monoclinic SrSnGe<sub>2</sub>S<sub>6</sub> in C2/c | r2SCAN+rVV10 | electrons per atom (filled shells, Sn 5s): 1.9 | band centre from the valence band top (filled shells, Sn 5s): -5.01 eV | electrons per atom (filled shells, Sn 5p): 1.5 | electrons per atom (filled shells, Ge 4s): 1.2 | band centre from the valence band top (filled shells, Ge 4s): -10.30 eV | electrons per atom (filled shells, Ge 4p): 2.1
orthorhombic C<sub>3</sub>H<sub>2</sub>N<sub>6</sub>O<sub>2</sub> in P2<sub>1</sub>2<sub>1</sub>2<sub>1</sub> | r2SCAN+rVV10 | electrons per atom (filled shells, N 2p): 2.9 | band centre from the valence band top (filled shells, N 2p): -3.32 eV
orthorhombic Ba<sub>3</sub>Al<sub>2</sub>SnSi in Imm2 | r²SCAN | electrons per atom (filled shells, Ba 5p): 6.0 | band centre from the Fermi level (filled shells, Ba 5p): -14.03 eV | electrons per atom (filled shells, Al 3p): 2.6 | band centre from the Fermi level (filled shells, Al 3p): -2.40 eV | electrons per atom (filled shells, Sn 5s): 1.5 | band centre from the Fermi level (filled shells, Sn 5s): -7.20 eV
monoclinic SrPt<sub>2</sub>InSb in P2<sub>1</sub>/m | r²SCAN | electrons per atom (filled shells, Sb 5s): 1.7 | band centre from the Fermi level (filled shells, Sb 5s): -10.10 eV | electrons per atom (filled shells, Sb 5p): 3.6 | band centre from the Fermi level (filled shells, Sb 5p): -3.94 eV
trigonal AcHgIO<sub>6</sub> in P312 | r²SCAN | electrons per atom (filled shells, Hg 5d): 9.9 | band centre from the valence band top (filled shells, Hg 5d): -4.83 eV | electrons per atom (filled shells, Ac 6d): 1.0 | band centre from the valence band top (filled shells, Ac 6d): -3.34 eV | electrons per atom (filled shells, Ac 5f): 0.4 | band centre from the valence band top (filled shells, Ac 5f): -2.74 eV
orthorhombic YNiGa<sub>3</sub> in Pnma | r²SCAN | electrons per atom (filled shells, Y 4d): 2.2 | band centre from the Fermi level (filled shells, Y 4d): -2.35 eV | electrons per atom (filled shells, Ni 3d): 8.9 | band centre from the Fermi level (filled shells, Ni 3d): -2.23 eV | electrons per atom (filled shells, Ga 4s): 1.1 | band centre from the Fermi level (filled shells, Ga 4s): -6.58 eV
monoclinic NaBi<sub>2</sub>NbO<sub>6</sub> in P2<sub>1</sub>/c | r²SCAN | electrons per atom (filled shells, O 2p): 5.0 | band centre from the valence band top (filled shells, O 2p): -2.60 eV
tetragonal La<sub>2</sub>Pt<sub>3</sub>SnGe<sub>4</sub> in P-4m2 | r²SCAN | electrons per atom (filled shells, Sn 5s): 1.3 | band centre from the Fermi level (filled shells, Sn 5s): -7.94 eV | electrons per atom (filled shells, Sn 5p): 2.4 | band centre from the Fermi level (filled shells, Sn 5p): -4.46 eV | electrons per atom (filled shells, Ge 4s): 1.4 | band centre from the Fermi level (filled shells, Ge 4s): -9.11 eV
Dy2Cr2C3 in C2/m | r²SCAN | electrons per atom (filled shells, Dy 5d): 2.0 | electrons per atom (filled shells, Cr 3d): 5.0 | band centre from the Fermi level (filled shells, Cr 3d): -2.76 eV | electrons per atom (filled shells, C 2p): 3.2 | band centre from the Fermi level (filled shells, C 2p): -3.60 eV
triclinic Fe<sub>3</sub>Zn<sub>2</sub> in P-1 | r²SCAN | electrons per atom (filled shells, Fe 3d): 6.8 | band centre from the Fermi level (filled shells, Fe 3d): -2.56 eV | electrons per atom (filled shells, Zn 3d): 10 | band centre from the Fermi level (filled shells, Zn 3d): -7.59 eV
hexagonal La<sub>2</sub>Zn<sub>6</sub>Ga<sub>3</sub> in P-62m | r²SCAN | electrons per atom (filled shells, La 5d): 2.5 | band centre from the Fermi level (filled shells, La 5d): -2.17 eV | electrons per atom (filled shells, La 4f): 0.2 | band centre from the Fermi level (filled shells, La 4f): -1.37 eV | electrons per atom (filled shells, Zn 3d): 10 | band centre from the Fermi level (filled shells, Zn 3d): -7.34 eV
triclinic C<sub>17</sub>H<sub>12</sub>ClNO<sub>5</sub> in P-1 | r2SCAN+rVV10 | electrons per atom (filled shells, C 2p): 2.6 | band centre from the valence band top (filled shells, C 2p): -5.18 eV | electrons per atom (filled shells, H 1s): 0.7 | band centre from the valence band top (filled shells, H 1s): -5.61 eV | electrons per atom (filled shells, O 2p): 4.4 | band centre from the valence band top (filled shells, O 2p): -4.09 eV
monoclinic vanadium borate (VBO<sub>3</sub>) in P2<sub>1</sub>/m | r2SCAN+U | electrons per atom (filled shells, V 3d): 3.1 | band centre from the valence band top (filled shells, V 3d): -2.11 eV | electrons per atom (filled shells, B 2p): 1.0 | band centre from the valence band top (filled shells, B 2p): -6.34 eV | electrons per atom (filled shells, O 2p): 5.0 | band centre from the valence band top (filled shells, O 2p): -4.67 eV
monoclinic Rb<sub>2</sub>KCdF<sub>6</sub> in P2<sub>1</sub>/c | r²SCAN | electrons per atom (filled shells, Rb 4p): 6.0 | band centre from the Fermi level (filled shells, Rb 4p): -7.65 eV | electrons per atom (filled shells, K 3p): 6.0 | band centre from the Fermi level (filled shells, K 3p): -9.96 eV | electrons per atom (filled shells, Cd 4d): 9.7 | band centre from the Fermi level (filled shells, Cd 4d): -5.70 eV
rhombohedral Ba<sub>8</sub>SrAu<sub>6</sub> in R-3 | r2SCAN+rVV10 | electrons per atom (filled shells, Ba 5p): 6.0 | band centre from the Fermi level (filled shells, Ba 5p): -14.49 eV | electrons per atom (filled shells, Au 5d): 9.8 | band centre from the Fermi level (filled shells, Au 5d): -4.88 eV
BaCuSe2 in P4/nmm | r2SCAN+rVV10 | electrons per atom (filled shells, Ba 5p): 6.0 | band centre from the Fermi level (filled shells, Ba 5p): -12.66 eV | electrons per atom (filled shells, Cu 3d): 9.6 | band centre from the Fermi level (filled shells, Cu 3d): -2.63 eV | electrons per atom (filled shells, Se 4p): 5.1 | band centre from the Fermi level (filled shells, Se 4p): -2.46 eV